Calculated properties

indium (In) (I4/mmm, No. 139), strained +3% in shear between [001] and [100] by PBEsol -> mean distance to the closest neighbouring atom 3.246 Å
SiSn (P-6m2, No. 187), +2.25% biaxial strain in (0001), no Poisson relaxation by r²SCAN -> mean distance to the closest neighbouring atom 2.516 Å, shortest Sn nearest-neighbour distance 2.647 Å, largest Sn–ligand distance in the first coordination shell 2.863 Å
Co3Ta (Pm-3m, No. 221), at the lattice parameters of TaIr3 by PBEsol -> mean distance to the closest neighbouring atom 2.747 Å, Co-site bond length averaged over the 12 nearest neighbours 2.747 Å
VTa2NbC4 (P4/mmm, No. 123), at the lattice parameters of HfTa2VC4 by r²SCAN -> mean distance to the closest neighbouring atom 2.221 Å, Nb-site bond length averaged over the 6 nearest neighbours 2.222 Å
AlTi3B (Pm-3m, No. 221), at the lattice parameters of Ti3AlC by PBEsol -> mean distance to the closest neighbouring atom 2.242 Å, B-site bond length averaged over the 6 nearest neighbours 2.071 Å
AlGaP2 (P3m1, No. 156), +2% [0001] uniaxial strain, lateral dimensions fixed by PBEsol -> mean distance to the closest neighbouring atom 2.370 Å, shortest Ga nearest-neighbour distance 2.371 Å, largest Ga–ligand distance in the first coordination shell 2.395 Å
tantalum phosphide (TaP) (P6_3/mmc, No. 194), at the lattice parameters of VP by PBEsol -> mean distance to the closest neighbouring atom 2.369 Å, Ta-site bond length averaged over the 6 nearest neighbours 2.369 Å
GaBAsSb (R3m, No. 160), +2.4% biaxial strain in (0001), no Poisson relaxation by PBEsol -> mean distance to the closest neighbouring atom 2.248 Å, shortest Sb nearest-neighbour distance 2.381 Å, largest Sb–ligand distance in the first coordination shell 2.654 Å
Ga2CS (P6_3/mmc, No. 194), at the lattice parameters of Ti2CS by PBEsol -> mean distance to the closest neighbouring atom 2.218 Å, Ga-site bond length averaged over the 3 nearest neighbours 2.124 Å
Al3GaAs4 (R3m, No. 160), at the lattice parameters of InAl3As4 by PBEsol -> mean distance to the closest neighbouring atom 2.503 Å, Ga-site bond length averaged over the 4 nearest neighbours 2.504 Å
antiperovskite Ca3NBi, at the lattice parameters of Ca3NSb by PBEsol -> mean distance to the closest neighbouring atom 2.605 Å, Bi-site bond length averaged over the 12 nearest neighbours 3.402 Å
PdCdF6 (R-3, No. 148), at the lattice parameters of CdSnF6 by PBEsol -> mean distance to the closest neighbouring atom 1.971 Å, Pd-site bond length averaged over the 6 nearest neighbours 1.933 Å